{"compound": "Y3NiAlS7", "space_group": "P63", "system": "at 300 K", "method": "DFT (r2SCAN)", "percentage ratio of third-order to harmonic forces under classical thermal sampling": 18, "percentage contribution of four-phonon processes to the scattering of heat-carrying phonons": 4, "Wigner coherence term as a percentage of total κ_L": 13}
{"compound": "Co2PtS4", "space_group": "Fd-3m", "system": "at 600 K", "method": "DFT (r2SCAN)", "percentage ratio of third-order to harmonic forces under classical thermal sampling": 25, "percentage contribution of four-phonon processes to the scattering of heat-carrying phonons": 7, "Wigner coherence term as a percentage of total κ_L": 6}
{"compound": "orthorhombic BaCuTe2O7", "space_group": "Ama2", "system": "T = 600 K", "method": "DFT (r2SCAN)", "percentage ratio of third-order to harmonic forces under classical thermal sampling": 21, "percentage contribution of four-phonon processes to the scattering of heat-carrying phonons": 14, "Wigner coherence term as a percentage of total κ_L": 22}
{"compound": "tetragonal Sr2Cu3O4Br2", "space_group": "I4/mmm", "system": "T = 300 K", "method": "DFT (r2SCAN)", "percentage ratio of third-order to harmonic forces under classical thermal sampling": 20, "percentage contribution of four-phonon processes to the scattering of heat-carrying phonons": 10, "Wigner coherence term as a percentage of total κ_L": 7}
{"compound": "tetragonal Ba3Sc2O5Te", "space_group": "P4/mmm", "system": "T = 600 K", "method": "DFT (r2SCAN)", "percentage ratio of third-order to harmonic forces under classical thermal sampling": 21, "percentage contribution of four-phonon processes to the scattering of heat-carrying phonons": 18, "Wigner coherence term as a percentage of total κ_L": 16}
{"compound": "LTT La2NiO4", "system": "T = 300 K", "method": "r2SCAN+U", "percentage ratio of third-order to harmonic forces under classical thermal sampling": 14, "percentage contribution of four-phonon processes to the scattering of heat-carrying phonons": 11, "Wigner coherence term as a percentage of total κ_L": 25}
{"compound": "triclinic Se2F", "space_group": "P1", "system": "T = 300 K", "method": "r2SCAN+rVV10", "percentage ratio of third-order to harmonic forces under classical thermal sampling": 18, "percentage contribution of four-phonon processes to the scattering of heat-carrying phonons": 23, "Wigner coherence term as a percentage of total κ_L": 19}
{"compound": "rhombohedral Y3MoO6", "space_group": "R-3", "system": "T = 300 K", "method": "r2SCAN+U", "percentage ratio of third-order to harmonic forces under classical thermal sampling": 15, "percentage contribution of four-phonon processes to the scattering of heat-carrying phonons": 2, "Wigner coherence term as a percentage of total κ_L": 3}